First-principles data

We ran HSE06 hybrid DFT on an Ag_{Si} center in Si (net spin 1 μB at charge 0 and 2 μB at charge -1) (remark: the spin is unsure) and found that its mass-weighted atomic displacement between the relaxed 0 and -1 charge states is 1.73 amu^½ Å and its largest shift in atomic position between the relaxed 0 and -1 charge states is 0.11 Å.